DFT results

Within r²SCAN, a (010) slab of LaO$_4$Sr (space group Cm, No. 8) (6.1 Å thick layer) is found to have a work function φ of 4.35 eV. A sheet of TiMnSe4 (space group C2/m) (2 layers) was studied in r2SCAN+rVV10, where its work function φ equals 5.52 eV. Within r²SCAN, the (11-20) surface of PtPdNi2 (space group R3m) (6.7 Å film) is found to have a work function φ of 4.71 eV. A (010) slab of C$_2$N$_2$Ti$_3$V (space group Cm, No. 8) (5.9 Å thick layer) was studied in HISS, where its work function φ equals 3.71 eV. A (0001) slab of NiSn$_3$ (space group P6$_3$/m, No. 176) (5.9 Å thick layer) was studied in TM, where its work function φ equals 4.40 eV. Within PBEsol, a (100) slab of Ba$_3$LaO$_4$ (space group I4/mmm, No. 139) (10.7 Å thick layer) is found to have a work function φ of 2.23 eV. Within r2SCAN+SOC, the (001) surface of La2IrRhB2N2 (space group P-4m2) (15.0 Å film) is found to have a work function φ of 1.84 eV. Within BEEF-vdW, a (11$\bar{2}$0) slab of Ba$_2$NiRh (space group R3m, No. 160) (8.5 Å thick layer) (remark: doubtful) is found to have a work function φ of 2.66 eV. Within OFR2, the (100) surface of IrPdGe2 (space group Pmn21) (5.4 Å film) is found to have a work function φ of 4.64 eV. A (10$\bar{1}$1) slab of Al$_3$Co$_2$ (space group R$\bar{3}$m, No. 166) (4.7 Å thick layer) was studied in PBEsol, where its work function φ equals 4.17 eV. The (110) surface of BaMg3Ga2 (space group C2/m) (8.8 Å film) was studied in r²SCAN, where its work function φ equals 3.03 eV. Within HSE06, a (11$\bar{2}$0) slab of Ga$_2$Ir$_2$LaSr (space group P$\bar{3}$m1, No. 164) (6.4 Å thick layer) is found to have a work function φ of 3.30 eV. A (100) slab of CuPt$_2$Zn (space group I4/mmm, No. 139) (7.9 Å thick layer) was studied in PBEsol, where its work function φ equals 5.12 eV. Within r²SCAN, a (100) film of Ti2RuSi2 (about 9 Å thick (on the ordered crystal's own axes)) is found to have a work function φ of 4.33 eV. Within r²SCAN, a (0001) slab of AlAu (space group P6$_3$/mcm, No. 193) (4.8 Å thick layer) (remark: doubtful) is found to have a work function φ of 4.60 eV. Within HSE06, a (001) slab of GaIrSc (space group Pnma, No. 62) (3.7 Å thick layer) is found to have a work function φ of 3.83 eV. Within r²SCAN, a (001) slab of NTi$_2$Zn (space group Cmcm, No. 63) (8.3 Å thick layer) is found to have a work function φ of 3.85 eV. Within r²SCAN, a (001) slab of Ni$_5$Ru (space group Pmmn, No. 59) (10.0 Å thick layer) is found to have a work function φ of 4.22 eV. Within HSE06, the (010) surface of Ir3Zn7 (space group C2/m) (7.7 Å film) is found to have a work function φ of 4.42 eV. A (001) slab of Hf$_2$Ni$_2$Ti (space group Immm, No. 71) (8.4 Å thick layer) was studied in LDA, where its work function φ equals 3.54 eV. Within PBEsol, the (110) surface of Fe5Co3PtNi (space group P4mm) (5.8 Å film) is found to have a work function φ of 5.00 eV. A (001) slab of Au$_9$Mg$_2$ (space group C2/m, No. 12) (6.2 Å thick layer) was studied in WC, where its work function φ equals 4.86 eV. Within PBEsol, a (0001) slab of Ag$_3$In$_3$Zn (space group P6$_3$/mmc, No. 194) (4.5 Å thick layer) is found to have a work function φ of 4.07 eV. Within BEEF-vdW, the (010) surface of Mg2ZrIr3 (space group Cmmm) (13.4 Å film) is found to have a work function φ of 4.63 eV.